First-principles data

| formula | system | functional | remark | result |
|---|---|---|---|---|
| substitutionally Si-doped InAlP₂ (P-4m2, 3.12% of P sites, 6.8×10²⁰ cm⁻³) | non-SOC calculation, ordered alloy host at its undoped r2SCAN lattice constants, periodic neutral impurity array | HSE06 on r²SCAN geometries | not checked against measurements | magnetic moment per impurity atom 1 Bohr magnetons; atom-resolved magnetic moment M(Si) 0.14 Bohr magnetons; magnetic moment on the atoms neighboring Si 0.12 Bohr magnetons |
| Mn-doped Si (Fd-3m, 3.12 at.% substitutional Mn, 1.5×10²¹ cm⁻³) | regularly spaced neutral dopants, constrained to the pristine r2SCAN cell, no SO coupling | LAK on r²SCAN geometries | not checked against measurements; its carriers are neither clearly free nor bound | magnetic moment per impurity atom 3 Bohr magnetons; atom-resolved magnetic moment M(Mn) 3.57 Bohr magnetons; magnetic moment on the atoms neighboring Mn -0.37 Bohr magnetons |